First-principles data

When a thallium atom occupying a gallium lattice site in triclinic In$_{2}$GaAl$_{3}$As$_{6}$ (No. 1) (1 in every 4 substituted) is calculated with LDA (remark: doubtful: it includes the strain energy of another functional's geometry), the substitution energy is 0.94 eV.

When a scandium atom occupying a titanium lattice site in cubic TiRh$_{3}$ (No. 221) (1 in every 8 substituted) is calculated with PBEsol, the substitution energy is 0.28 eV.

When a germanium atom occupying a sulfur lattice site in 2H-TaS$_{2}$ (No. 194) (1 in every 16 substituted) is calculated with HSE06 (remark: doubtful: it includes the strain energy of another functional's geometry), the substitution energy is 2.90 eV.

We ran HSE06 on a germanium atom occupying a gallium lattice site (site 4 of 4) in rhombohedral HgGa$_{4}$Sb$_{4}$Se (No. 160) (1 in every 16 substituted) (remark: doubtful: it includes the strain energy of another functional's geometry) and found that its substitution energy is 1.35 eV.

We ran r2SCAN+rVV10 on a scandium atom occupying an aluminum lattice site (6-fold site) in θ-Al$_{2}$O$_{3}$ (1 in every 24 substituted) and found that its substitution energy is -0.86 eV.

When a sulfur atom occupying a tellurium lattice site (site 2 of 2) in orthorhombic ordered BaSe$_{0.25}$Te$_{0.75}$ (No. 47) (1 in every 12 substituted) is calculated with r²SCAN, the substitution energy is -0.50 eV.

We ran r²SCAN on a thallium atom occupying an indium lattice site (4-fold site) in orthorhombic Ba$_{2}$In$_{2}$O$_{5}$ (1 in every 8 substituted) and found that its substitution energy is 2.28 eV.

When a cobalt atom occupying a palladium lattice site in cubic Ti$_{6}$PdIn (No. 200) (1 in every 4 substituted) is calculated with r2SCAN+rVV10, the substitution energy is 1.29 eV.